First-principles data

| Compound | Symmetry | Case | Functional | Remark | Result |
|---|---|---|---|---|---|
| Ba2AuIn3 | Cm | - | DFT (LDA) | - | electronic DOS in a window of about ±0.2 eV centered on the Fermi energy 0.728 states/eV per atom |
| TaCuGe | P4/nmm | - | SevenNet-l3i5 (machine-learned potential) | - | elastic constant C44 43.51 GPa; Poisson's ratio (Voigt–Reuss–Hill average) 0.392; vL (polycrystal) 4.336 km/s; transverse elastic wave velocity in the polycrystal 1.830 km/s; Debye temperature from elastic constants 250.3 K |
| Sc₃Se₂S | Immm | -1% strain applied along the [001] axis | SevenNet-0 (machine-learned potential) | - | strain energy 0.369 meV atom⁻¹; uniaxial stress (tension positive) -0.610 GPa |
| InCd₂NaBr₆ | R3 | - | r2SCANh | - | computed E_gap 1.93 eV |
| ZrAl3-type InPd₃ | I4/mmm | biaxially strained by -2% in the (100) plane | PET-MAD-S 1.6 (machine-learned potential) | - | strain energy 7.549 meV atom⁻¹; mean biaxial stress (tension positive) -3.965 GPa |
| Zr2HfIn3 | P4/mmm | - | DFT (LDA) | - | volume per atom 20.4 Å^3/atom |
| TiTaNbIr | F-43m | -0.5% biaxial strain in the (001) plane | r2SCAN+SOC | - | electronic DOS in a window of about ±0.2 eV centered on the Fermi energy 0.722 states/eV per atom; mean Fermi speed 3.644 10⁵ m/s; strain energy 0.926 meV atom⁻¹; mean biaxial stress (tension positive) -1.887 GPa |
| BiY₃Ba₄O₁₀ | P1 | - | HISS | - | computed smallest direct gap 4.926 eV |
| Cu3Ag | I4/mmm | - | DFT-PBEsol | - | softest optical mode frequency at q = 0 (negative if unstable) 126.8 cm⁻¹ |
| HgAl4As4Se | R3m | on the lattice of HgGa4As4Se | DFT-HSE06 | - | computed smallest direct gap 1.890 eV |
| Ni₂YLa₂ | Cmmm | - | r2SCAN+rVV10 | - | volume per atom 24.6 Å^3/atom |
| ZrCoNiZn | F-43m | +1% uniaxial strain along [111] | DFT-PBEsol | - | electronic DOS in a window of about ±0.2 eV centered on the Fermi energy 0.832 states/eV per atom; mean Fermi speed 3.110 10⁵ m/s; strain energy 0.729 meV atom⁻¹; uniaxial stress (tension positive) 1.816 GPa |
| LuMgNS | P4/mmm | at the lattice parameters of MgScNS | DFT-HSE06 | - | computed smallest direct gap 1.810 eV |
| D022 Al₃V | I4/mmm | - | r2SCAN+rVV10 | - | electronic DOS in a window of about ±0.2 eV centered on the Fermi energy 0.208 states/eV per atom; mean Fermi speed 2.060 10⁵ m/s |
| PbFeO3 | Pm-3m | - | HSE12 | without LO-TO splitting | highest-frequency Γ mode without LO–TO splitting 479 cm⁻¹ |
| AlAgCd₂Te₄ | I-42m | - | PET-OMAD-S (machine-learned potential) | - | elastic constant C44 21.87 GPa; Poisson's ratio (Voigt–Reuss–Hill average) 0.340; vL (polycrystal) 3.410 km/s; transverse elastic wave velocity in the polycrystal 1.680 km/s; Debye temperature from elastic constants 176.8 K |